AlB4N5 [R3m], external pressure of 5 GPa by DFT (PBEsol) → frequency of the lowest Γ-point optical mode (negative values denote imaginary frequencies) 171.9 cm^-1, Tr(κ_L)/3 at 300 K 222.7 W m-1 K-1, phonon thermal conductivity perpendicular to the c-axis at 300 K 293.0 W m-1 K-1, mean κ_lat of the monoisotopic crystal at T = 300 K 272.1 W m-1 K-1
MoIr3 [P63/mmc], +1.2% biaxial strain in the (11-20) plane by DFT (r2SCAN) → frequency of the lowest Γ-point optical mode (negative values denote imaginary frequencies) 97.41 cm^-1